Computed values

chalcopyrite CuAlSe2 (space group I-42d) by PET-OMAD-S (machine-learned potential) → c44 38.20 GPa, Poisson's ratio (Hill) 0.331, polycrystalline longitudinal sound velocity 4.675 km s⁻¹, S-wave velocity of the polycrystalline material 2.350 km s⁻¹, Debye temperature from elastic constants 283.1 K
tetragonal ordered Ta0.5Nb0.5P (space group P4/mmm) by MACE-MPA-0 (machine-learned potential) → c44 43.38 GPa, Poisson's ratio (Hill) 0.290, polycrystalline longitudinal sound velocity 5.611 km s⁻¹, S-wave velocity of the polycrystalline material 3.052 km s⁻¹, Debye temperature from elastic constants 410.8 K
tetragonal ordered GaAs0.75Sb0.25 (space group I-42m) by PET-OMAD-S (machine-learned potential) → c44 48.40 GPa, Poisson's ratio (Hill) 0.244, theoretical Vickers hardness (Hv, empirical model) 5.562 GPa, polycrystalline longitudinal sound velocity 4.489 km s⁻¹, S-wave velocity of the polycrystalline material 2.613 km s⁻¹, Debye temperature from elastic constants 298.9 K
trigonal Al2GaNP2 (space group P3m1) by PBEsol → c44 44.07 GPa, Poisson's ratio (Hill) 0.285, theoretical Vickers hardness (Hv, empirical model) 7.823 GPa, polycrystalline longitudinal sound velocity 7.252 km s⁻¹, S-wave velocity of the polycrystalline material 3.977 km s⁻¹, Debye temperature from elastic constants 514.7 K
ilmenite-type MgGeO3 (space group R-3) by PET-OMAD-S (machine-learned potential) → c44 81.61 GPa, highest phonon frequency at q = 0 for the cell used in the calculation 682.4 cm-1, Poisson's ratio (Hill) 0.269, polycrystalline longitudinal sound velocity 7.817 km s⁻¹, S-wave velocity of the polycrystalline material 4.395 km s⁻¹, Debye temperature from elastic constants 680.6 K; vs experiment: longitudinal speed of sound 7.97 km/s (ilmenite structure, polycrystal), transverse speed of sound 4.21 km/s (ilmenite structure, polycrystal)
tetragonal MgNaSb (space group P4/nmm) by PBEsol → c44 12.87 GPa, Poisson's ratio (Hill) 0.263, polycrystalline longitudinal sound velocity 3.818 km s⁻¹, S-wave velocity of the polycrystalline material 2.167 km s⁻¹, Debye temperature from elastic constants 239.0 K
SnSi3 (space group P3m1), -2.4% biaxial strain in the (0001) plane by PBEsol → c44 33.63 GPa, total energy per atom referenced to zero strain 14.71 meV per atom, average in-plane stress (σxx + σyy)/2 (tensile > 0) -4.349 GPa, Poisson's ratio (Hill) 0.303, polycrystalline longitudinal sound velocity 6.042 km s⁻¹, S-wave velocity of the polycrystalline material 3.214 km s⁻¹
hexagonal W2BSi (space group P-6m2) by PET-MAD-S 1.6 (machine-learned potential) → c44 211.4 GPa, Poisson's ratio (Hill) 0.257
2H delafossite InAgO2 by PET-OMAD-S (machine-learned potential) → c44 10.28 GPa, Poisson's ratio (Hill) 0.385
trigonal ZrHfCN (space group P3m1) by MACE-MPA-0 (machine-learned potential) → c44 99.86 GPa, Poisson's ratio (Hill) 0.265, polycrystalline longitudinal sound velocity 6.524 km s⁻¹, S-wave velocity of the polycrystalline material 3.687 km s⁻¹, Debye temperature from elastic constants 526.8 K
cubic WGe2Ru (space group Fm-3m) by PBE → c44 25.75 GPa, Poisson's ratio (Hill) 0.409, polycrystalline longitudinal sound velocity 4.596 km s⁻¹, S-wave velocity of the polycrystalline material 1.801 km s⁻¹, Debye temperature from elastic constants 247.6 K
RuPtAgTi (space group F-43m) by r²SCAN → c44 88.21 GPa, orientationally averaged unscreened plasma frequency 4.454 eV, direction-averaged ρλ 10.21 10⁻¹⁶ Ω m², Poisson's ratio (Hill) 0.414